First-principles data

Compound, Space group, Method, Result
monoclinic Gd(C2O4)Cl·3H2O, "P2_1/c, #14", r²SCAN+rVV10, me* 7.40 m0
tetragonal La2Au3SnGe4, "P-4m2, #115", DFT (r2SCAN), bare intraband plasma frequency ħω_p 3.97 eV; lowest principal unscreened plasma frequency 2.33 eV; lowest volume plasmon energy Ep 13.03 eV; −ε′/ε″ (633 nm) 0.18; total solar absorptance of an opaque surface 38 %; daylight transmittance of a 10 nm film 20 %
orthorhombic GdErAg2S4, "Cmm2, #35", DFT (r2SCAN), conduction-band density-of-states effective mass 0.56 m0; 300 K effective density of conduction-band states NC 1.1e+19 per cm³; energy separation to the next conduction band of the same spin 0.17 eV; mh* 0.72 m0; valence-band density-of-states effective mass 0.70 m0; effective density of states in the valence band at 300 K 1.5e+19 per cm³
Ba4AgAu, P4/mmm, DFT (r2SCAN), minimum Ba–Au interatomic distance 3.44 Å; minimum Ba–Ag interatomic distance 3.52 Å